Calculated properties

NaZnSO4F (space group C2/c), N substituting for O (site 2 of 2), 1 in 16 by DFT (PBEsol) → total spin magnetic moment of the cell 1 Bohr magnetons, largest on-site spin moment 0.468 Bohr magnetons
LaAgGeTe3 (space group P2_1/m), Sb_Te defect (next to 3 Ge and 2 La), 1/12 substitution by DFT (PBEsol) (remark: doubtful) → total spin magnetic moment of the cell 0.473 Bohr magnetons, largest on-site spin moment 0.088 Bohr magnetons